Computed values

Formula & Space group & System & Functional & Remark & Result \\
\hline
a-InGaZnO$_{4}$ obtained at a quenching rate of 270 K ps⁻¹ & - & O atom (bonded to 1 In and 2 Ga; to 2 In and 2 Ga without the defect; 2.45 Å from the defect) at interstitial H (charge -1; as a hydroxyl; nearest metals Zn at 2.4 Å, Ga at 2.4 Å, Ga at 2.8 Å, Ga at 3.4 Å and Ga at 3.6 Å) & LAK on r2SCAN geometries & such values missed their lab check; a learned potential made the glass; metals trap two of the electrons, and in HSE06 such forms are almost never as stable as charge +1; includes a lasting rearrangement of the glass & ¹⁷O quadrupole coupling constant (C_Q) 3.52 MHz \\
amorphous Al2O3 with 7.2 OH per nm² & - & reaction O-H* + Hf(NMe2)4 → O-Hf(NMe2)3* + HNMe2 (Hf(NMe2)4 = tetrakis(dimethylamido)hafnium) at a full inhibitor layer of aniline (bound by aniline + OH* → C6H6N* + H2O; 4.5 per nm²), 1.11 nm² cell, gas at 10 Pa & transition-state theory on rev-vdW-DF2//r2SCAN+rVV10 & not checked against measurements; from a constrained structure, not a true saddle; one patch of a glass that a learned potential made; the final products' energy is unknown; the slab has a lower form; with estimated vibrations & log10 of the site-normalized net reaction rate in s⁻¹ at 150 °C, with competing channels neglected -123.0; log10 of the site-normalized net reaction rate in s⁻¹ at 250 °C, with competing channels neglected -100.6; log10 of the site-normalized net reaction rate in s⁻¹ at 350 °C, with competing channels neglected -85.3 \\
the gas-phase reaction MoCl5 + SiF(OH)(OSiH3)2 → Mo(OSiF(OSiH3)2)Cl4 + HCl & - & second reactant: a molecular model of a silanol beside a fluoride; surface modeled: silica & transition-state theory with Eckart tunneling on PW6B95-D3(BJ)//ωB97X-D3(BJ) & not checked against measurements & log10 of the high-pressure-limit rate constant (cm³ molecule⁻¹ s⁻¹) at 100 °C -17.7; log10 of the high-pressure-limit rate constant (cm³ molecule⁻¹ s⁻¹) at 200 °C -17.6; log10 of the high-pressure-limit rate constant (cm³ molecule⁻¹ s⁻¹) at 300 °C -17.5; log10 of the high-pressure-limit rate constant (cm³ molecule⁻¹ s⁻¹) at 400 °C -17.4 \\
gas-phase DEA channel SnCl$_{2}$(OH$_{2}$) + e⁻ → SnCl(OH$_{2}$)⁻ (as loosely bound fragments) + Cl & - & - & B2GP-PLYP-D3(BJ)//ωB97X-D3(BJ) & not checked against measurements & 0 K thermochemical limit for the reaction 2.82 eV \\
the reaction SiClI* → SiCl* + I* on Ni/Si-terminated NiSi(111) & - & - & harmonic transition-state theory on rev-vdW-DF2 & this method missed its lab check on barriers; the surface itself rearranges; a bond is so stretched that an adsorbate may be little more than its pieces; the saddle has no imaginary mode on a rigid slab; the barrier may be too low, as DFT didn't follow the whole path & log₁₀ of the forward rate constant k$_{f}$ (s⁻¹) at 200 °C 11.8; log₁₀ of the forward rate constant k$_{f}$ (s⁻¹) at 300 °C 11.9; log₁₀ of the forward rate constant k$_{f}$ (s⁻¹) at 400 °C 11.9 \\
Mo substituting for Ni at the Σ3 (112)[1-10] symmetric tilt grain boundary in CsCl-type NiAl & - & 2.49 solute atoms per nm² & PBEsol + Landauer transport & the same calculation in r2SCAN missed its lab check on pure metals' clean boundaries; may not be converged & added area-specific resistance vs. the undoped boundary 0.432 fΩ m²; specific resistance 0.713 fΩ m²; average electron reflection coefficient 42.8 %; specific Landauer conductance (per unit area) 0.6001 ×10¹⁵ S/m² \\
uncovered (111) face of copper & - & surface Cu atom (bonded to 9 Cu, and to Br and Zr of the adsorbate; 0.1 Å above the adsorbate-free surface's top heavy atom; one of 2 alike) beside intact adsorbed ZrBr4, coverage 1.14 per nm² & r2SCAN on r2SCAN+rVV10 geometries & - & ground-state Bader charge of Cu 0.08 e; final-state Bader charge of Cu, including the core-hole charge 0.58 e \\
EtOH adsorbed on bare RuO2(110) & - & coverage 0.85 per nm², intact & r2SCAN+rVV10 & this method missed its lab check; the slab's magnetism is unchecked; the slab's magnetism is probably much exaggerated & adsorbate binding energy E$_{b}$ (more negative = stronger binding) -1.86 eV \\
all-amorphous Al$_{2}$O$_{3}$-on-InGaZn$_{4}$O$_{7}$ stack & - & O vacancy (charge +2; 5.1 Å into the amorphous Al2O3 from the interface; nearest its centre are Al at 1.8 Å, O at 1.9 Å and O at 2.1 Å) in a stack & PBEsol on HSE06 geometries & atoms' shifts narrowly missed their lab check; one small model of the interface; includes a wider rearrangement of the stack & defect-induced O 1s BE shift without final-state effects (one atom 2.8 Å from the defect center, lower signed value of the 2 site types there) 0.71 eV; initial-state ΔBE(O 1s) due to the defect (single atom, higher ΔBE of 2 site types 2.8 Å from defect center) 0.97 eV; O 1s ΔBE due to the defect (initial state, single atom, r = 3.0 Å from the defect centre) 0.84 eV; O 1s ΔBE due to the defect (initial state, single atom, r = 3.2 Å from the defect centre) 0.30 eV; defect-induced O 1s BE shift without final-state effects (one atom 3.3 Å from the defect center, lower signed value of the 2 site types there) 0.59 eV; initial-state ΔBE(O 1s) due to the defect (single atom, higher ΔBE of 2 site types 3.3 Å from defect center) 0.99 eV \\
alpha-AlF$_{3}$ (01-12), 5-fold coordinated site & - & top Al atom (originally bonded to 5 F) carrying 1 NH2 (the surface has 1 F fewer), 1.92 nm² cell & r2SCAN+rVV10 & - & Bader charge on Al 2.62 e; total net charge on the ligands (Bader) -0.77 e; outward displacement Δz of the aluminum atom 0.04 Å; d$_{min}$(Al–surface) 1.74 Å; N$_{b}$(Al–surface), remaining 4 \\
H-passivated Ge(110) & - & reaction H* + H* → H2(g) (recombinative desorption) at two bonded surface atoms (Ge-H and Sn-H), 1.36 nm² cell & transition-state theory on r2SCAN+rVV10 & this method missed its lab check on barriers; a higher saddle may lie on the way; the surface rearranged as it relaxed & log10 k (k in s⁻¹) at 300 °C -2.8; log10 k (k in s⁻¹) at 400 °C -0.4; log10 k (k in s⁻¹) at 500 °C 1.5 \\
Pt(111) with 8.4 F/nm² on the terrace & - & etch step *PtF5 + *F → PtF6(g) (the Pt is an adatom, and takes F from the terrace), 1.07 nm² cell & transition-state theory on rev-vdW-DF2//r2SCAN+rVV10 & not checked against measurements; its electronic state is in doubt; the products lie above the transition state & log10 k$_{forward}$ (s⁻¹) from the initial state, 25 °C -4.2; log10 k$_{forward}$ (s⁻¹) from the initial state, 250 °C 2.9; log10 k$_{forward}$ (s⁻¹) from the initial state, 600 °C 6.6 \\
chlorine-covered silicon (001)-2×1 surface with its in-plane lattice parameter changed by −1.5% & - & reaction GeH4(g) + Cl* → H* + GeH3Cl(g) (exchange with a surface group; the two bonds swap partners) at a surface Si atom, 2.29 nm² cell & ωB97M-V//r2SCAN+rVV10 & not checked against measurements; includes a rearrangement after desorption & energy needed to release the adsorbed product into the gas phase 0.05 eV \\
a free-standing (100) film of 6 cation layers cut from antipolar orthorhombic (Pbca) HfO2 & - & indexed on a 10.0 × 5.2 × 5.0 Å cell, with 4 H2O taken up on each face per 26 Å² cell & HSE06 on r2SCAN+rVV10 geometries & not checked against measurements & energy measured from the monoclinic (P21/c) bulk and a reservoir of free H$_{2}$O at 0 K -118.1 meV per cation; energy of the parent bulk crystal relative to the bulk monoclinic (P21/c) phase 57.8 meV per cation \\
Ni$_{3}$Te$_{2}$ & P2$_{1}$/m & r2SCAN structure, axes b < a < c & r2SCAN + Boltzmann transport with a constant mean free path & this method missed its lab check; a component's sign depends on the scattering that is assumed; the bands' parts of the mean Hall coefficient nearly cancel, so unequal scattering could change even its sign & orientation-averaged normal Hall coefficient at 295 K (low field, negative for n-type conduction) 1.02 ×10⁻¹⁰ m³/C \\
Ge(100)-(2×1), with one H on each dimer atom & - & band of the symmetric Hf-N stretch of N bonded to two C and Hf (mixed with the rock of CH3 bonded to N; one mode per cell) at the reacting site after the step Ge-H* + Hf(NMe2)4 → Ge-Hf(NMe2)3* + HNMe2, 1.3 nm² cell & r2SCAN+rVV10 & not checked against measurements; this method's intensities are noisy on Si and Ge, and weak ones by twofold or more; the product may have lower forms & out-of-plane IR intensity per cell 2.2 km/mol \\
a-SiN:H with 20 at.% H (Si$_{44}$N$_{62}$H$_{26}$ model) & - & reaction Si-H + H2O → Si-OH + H2 of one molecule with one Si-H bond, at one 1.47 Å bond picked as typical, with the attacked Si bonded to 1 H and 3 N, and the leaving H to 1 Si & r2SCAN on r2SCAN+rVV10 geometries & not checked against measurements; the glass is a bond-switching model & reactant complex energy with respect to the isolated molecule and the empty glass -0.58 eV \\
aqueous cleavage of the Ti-N bond of Ti(OH)3-NHTi(OH)3 (a cluster model of the oxidised surface of a nitride of Ti) by HO2⁻ (keeping its O-O bond) & - & 3 further explicit waters, etchant at 1 mol/L, a path on which the metal first binds the new group & ωB97M-V/SMD//B3LYP-D4 & this method missed its lab check; includes the metal's uptake of water; the metal may hold too few waters; forms with a further bridge, which can be much lower, were left out & reactant complex (RC) electronic energy relative to infinitely separated reactants -136.3 kJ mol⁻¹; E$_{el}$(TS1, Ti-O formation) − E$_{el}$(separated reactants) -114.0 kJ mol⁻¹; ΔE$_{elec}$ of Int1 (incoming non-aqua ligand coordinated to the metal, bond not yet cleaved) relative to infinitely separated reactants -133.9 kJ mol⁻¹; second-step (2 H transfers) transition-state electronic energy relative to the reactants at infinite separation -106.0 kJ mol⁻¹; second-intermediate electronic energy (bond not yet cleaved, incoming non-water group coordinated to the metal, zero at infinitely separated reactants) -142.1 kJ mol⁻¹; electronic energy of the third transition state (Ti–N bond breaking) with respect to the separated reactants -118.1 kJ mol⁻¹ \\
cubic-derived (Fm-3m) ZrO$_{2}$ (110) film with 8 layers of metal ions and vacuum on both sides & - & with 2 H2O taken up on each face per 36 Å² cell & r2SCAN+rVV10 & not checked against measurements; the film left that phase as it relaxed, and what it became depends on the search & average Bader charge per cation in cation layer 1 from each surface, both sides averaged 2.66 e; average Bader charge per cation in cation layer 2 from each surface, both sides averaged 2.68 e; average Bader charge per cation in cation layer 3 from each surface, both sides averaged 2.68 e; average Bader charge per cation in cation layer 4 from each surface, both sides averaged 2.68 e \\
Hf$_{0.5}$Zr$_{0.5}$O$_{2}$ in the monoclinic P21/c phase with cation-site fractions of 3.12% La and 3.12% Sc and a compensating O-site vacancy fraction of 1.56% & - & stress-free, one quasi-random Hf15Zr15LaScO63 cell & r²SCAN & not checked against measurements & energy relative to the polar orthorhombic Pca2_1 phase -41.4 meV per formula unit \\
the MnP-type PtSi(010) / 7.5 F atoms per nm² / MnP-type PtSi(010) junction & - & listed from the bottom up, close-packed rows parallel & LAK + Landauer transport & the same calculation in r2SCAN missed its lab check on sharp joins of pure metals; an idealized interface & specific resistance 4.29 fΩ m²; average electron reflection coefficient 64.7 %; specific Landauer conductance (per unit area) 0.1505 ×10¹⁵ S/m² \\
Si(001)-(2×1) with spectator H adatoms and a single Sb atom in the closest equivalent top-layer site without a direct bond to the reaction site & - & reaction Si2H6(g) → SiH3* + SiH3* (dissociative adsorption) at the two atoms of one dimer (bare Si and bare Si), no H on Sb, 2.36 nm² cell & r2SCAN+rVV10 & - & newly formed Si–Si bond length in the product (shorter of two) 2.34 Å; d(Si–Si) in the product, longer of two new bonds 2.34 Å \\
Ru(0001) slab with an ordered (2×2) overlayer of O adatoms in threefold hcp positions (¼ monolayer) & - & N atom (in H4NSi3; bonded to 3 Si, and to 2 Ru of the surface) of reacted trisilylamine (split into H4NSi3 (on O and Ru) and 5 × H (on Ru)), coverage 0.99 per nm² & r2SCAN on r2SCAN+rVV10 geometries & other products may be lower & ground-state Bader charge of N -1.90 e; final-state Bader charge of N, including the core-hole charge -1.59 e; Bader electron gain ΔN of the adsorbate in response to core ionization (overestimates the transferred charge) 0.88 \\
the aqueous cleavage of the Ge-Si bond of Ge(GeH3)2(OH)-SiH3 (a cluster model of SiGe) by water & - & 3 further explicit waters, in pure water, direct path with no adduct & ωB97M-V/SMD//B3LYP-D4 & this method missed its lab check; ωB97M-V's barriers for Ge and SiGe are far above those from measured etch rates & largest free energy barrier at 25 °C measured from the reactants or any preceding minimum 167.1 kJ mol⁻¹; log₁₀(k$_{TST}$/s⁻¹) per bond (pure H₂O, 25 °C) -16.5 \\
neutral Cr atom interacting with a neutral Os atom in vacuum & - & lowest electronic state found, spin-unrestricted & scalar-relativistic r2SCAN & - & number of spin-up minus spin-down electrons with the atoms 0.3 Å apart 4; number of spin-up minus spin-down electrons with the atoms 0.35 Å apart 4; number of spin-up minus spin-down electrons with the atoms 0.4 Å apart 0.00; number of spin-up minus spin-down electrons with the atoms 0.45 Å apart 2; number of spin-up minus spin-down electrons with the atoms 0.5 Å apart 4; number of spin-up minus spin-down electrons with the atoms 0.6 Å apart 4 \\
uncovered (111) face of iridium & - & Cl atom (bonded to B) of intact adsorbed BCl3, coverage 0.98 per nm² & r2SCAN+rVV10 & at best metastable, as a reacted form is lower & chlorine–boron bond length 1.78 Å; height above the topmost non-hydrogen atom of the adsorbate-free surface 3.4 Å \\
interstitial O in amorphous Ga-Zn oxide (Ga:Zn = 1:2) & - & at a site where it rests at charge 0 as a peroxide ion, with O bonded to Zn at 1.97 Å, Ga at 2.21 Å, Zn at 2.24 Å, and O bonded to Zn at 1.93 Å, Zn at 2.00 Å & HSE06 & a learned potential made the glass; not checked against measurements, and a related check on crystals missed; one site in one model; includes a lasting rearrangement of the glass & (0/2−) CTL above the VBM 1.61 eV \\
cubic gallium(III) arsenide & - & O on the As site ($\mathrm{O_{As}}$) & DD-RSH-CAM & a charge may not be stable; this method missed its lab check on levels & zero-phonon line (ZPL) for hole capture at q = 0 0.94 eV; E$_{rel}$ (h⁺ capture at q = 0) 0.40 eV; avg. phonon energy (h⁺ capture at q = 0) 20 meV; Huang–Rhys factor (lower bound) for hole capture in the 0 charge state 19.8; classical barrier for nonradiative hole capture in charge state 0 0.18 eV; PL peak position for radiative hole capture by the 0 charge state 0.54 eV \\
adsorbed Ta(NH$_{2}$)Cl on ε-TaN(10-11) (N termination) & - & - & optB88-vdW//rev-vdW-DF2 & the same calculation in rev-vdW-DF2 missed its lab check & formation energy (reference phases: Ta(s), HCl(g), NH$_{3}$(g), H$_{2}$(g)) -3.44 eV \\
the aqueous cleavage of the B-O bond of B(OH)2-OSi(OH)3 (a cluster model of borosilicate glass) by NH2OH (by its O) & - & 3 further explicit waters, etchant at 1 mol/L, associative path & PBE0-D3(BJ)/SMD//B3LYP-D4 & this method missed its lab check & ΔG of the reactant complex vs. separated reactants (25 °C) 9.2 kJ mol⁻¹; Gibbs free energy change at 25 °C from the separated reactants to transition state 1 (B-O bond-forming step) 35.9 kJ mol⁻¹; Gibbs energy change from the separated reactants to the first intermediate (adduct) at 25 °C 0.9 kJ mol⁻¹; TS2 free energy referenced to the free reactants (H-transfer step, T = 25 °C) 44.5 kJ mol⁻¹; G(INT2, adduct) − G(separated reactants) at 25 °C 45.9 kJ mol⁻¹; G$_{rel}$ of the 3rd TS (B-O bond-breaking step, T = 25 °C, zero at isolated reactants) 49.5 kJ mol⁻¹ \\
beta-silicon carbide & - & Se on the C site ($\mathrm{Se_{C}}$), charge +2, no free-carrier scattering, 1e20 defects/cm³ & HSE06 (partly with r2SCAN force constants) + T-matrix and Boltzmann transport & the same calculation in r2SCAN missed its lab check on dopants that give free carriers; the defect's scattering is probably a little low; may not be converged in the phonon mesh & phonon thermal conductivity at 200 K 305 W/m·K; phonon thermal conductivity at 400 K 175 W/m·K; phonon thermal conductivity at 600 K 126 W/m·K \\
gas-phase reaction Al(CH3CH(CH3)O)(N(CH3)2)2 → AlH(CH3CH(CH3)O)(N(CH3)2) + CH3NCH2 & - & - & r2SCAN+rVV10//PBE0-D3(BJ) & not checked against measurements & Δ$_{r}$H(298 K) 170.4 kJ mol⁻¹ \\